1. VW3Rh8 (space group C2/m, No. 12): r2SCAN meta-GGA average distance from W to its 12 nearest neighbors 2.695 Å, average distance from V to its 12 nearest neighbors 2.683 Å
2. ordered Zr0.5Ti0.5CoNiZn (space group P-4m2, No. 115): r2SCAN meta-GGA (remark: doubtful: the cell and its end members may not have kept one structure) formation energy referenced to the I-4m2 phases of TiCoNiZn and ZrCoNiZn 5.667 meV per atom
3. CsBr3 (space group R-3m), (11-20) surface, 6.4 Å film: HSE06 hybrid DFT computed band gap 3.34 eV
4. TiTaCo2 (space group P4/mmm), neutral Ta vacancy, 32-atom cell: MGGAC density of states within about 0.4 eV of the Fermi energy 0.910 states/eV per atom
5. B2 CoAl, Ge_Al defect, 1 out of 16: DFT (PBEsol) ΔE_sub 0.80 eV
6. AlBP2(100) slab (space group Pmn21, No. 31), thickness t = 15.5 Å: DFT (PBEsol) E_vac − E_VBM 5.07 eV
7. Zr3C2Sn (space group P63/mmc, No. 194): HSE06 hybrid DFT density of states within about 0.4 eV of the Fermi energy 0.228 states/eV per atom
8. ZrPdIn2 (space group P4/mmm), neutral In-on-Pd antisite, 32-atom cell, from the pure elements: HSE06 hybrid DFT (remark: doubtful: it includes the strain energy of another functional's geometry) formation energy E_f 2.39 eV
9. ordered Mg0.5Zn0.5Se (space group Pmc21, No. 26), As_Se defect (site 2 of 2), 1 out of 16: DFT (PBEsol) net μ_spin per cell 1 Bohr magnetons, largest local spin magnetic moment μ_spin 0.311 Bohr magnetons
10. CoNi2(001) slab (space group Immm, No. 71), thickness t = 11.0 Å: HSE06 hybrid DFT (remark: doubtful: it includes the strain energy of another functional's geometry) E_surf 1.97 J/m²
11. Na3Ca2BiO6(001) slab (space group Fddd, No. 70), thickness t = 14.9 Å: DFT (PBEsol) EA 2.66 eV
12. ordered In0.5Ga0.5As0.25Sb0.75 (space group P3m1, No. 156): HSE06 hybrid DFT computed ε(lowest unoccupied) − ε(highest occupied) 0.000 eV
13. Sc2Cu2Sn(110) slab (space group Cmmm, No. 65), thickness t = 11.8 Å: r2SCAN meta-GGA electron work function 3.37 eV
14. Bi2STeI2, Se substituting for I (site 2 of 2) in a sheet, 1 in 12: PET-OMat-S (machine-learned potential) ΔE_sub 0.66 eV
15. ordered Ga0.375Al0.625P (space group Amm2, No. 38), V_P× defect (site 6 of 6), periodic cell with 32 atoms: HSE06 hybrid DFT (remark: doubtful) computed width of the largest electronic gap close to E_F 1.232 eV, net μ_spin per cell 1 Bohr magnetons
16. Cr2C (space group Fddd): r2SCAN meta-GGA theoretical density 7.298 g/cm3, mean distance to the closest neighbouring atom 2.115 Å, lattice parameter a 4.093 Å, unit cell dimension b 7.360 Å, lattice constant c 14.02 Å, average distance from C to its 10 nearest neighbors 2.134 Å